compound; symmetry; method; theoretical direct band gap [eV]
SrGeN2; I-42d; evGW0@PBEsol; 3.935